First-principles data

According to r2SCAN+rVV10, SmBiMoO₅ in P-1, no. 2 has a formation energy of -2.5 eV/atom.
According to r2SCAN meta-GGA, La₂Mg₂Te₅ in Cmc2₁, no. 36 has a formation energy of -1.5 eV/atom.